Computed values

When the reaction chd* → cyclo[CH2CHCHCHCHCH]* + H* on Ru(10-15) (chd: 1,3-cyclohexadiene) is calculated with r²SCAN+rVV10//rev-vdW-DF2 (remark: not checked against measurements), the reaction energy (each species adsorbed separately) is -0.49 eV.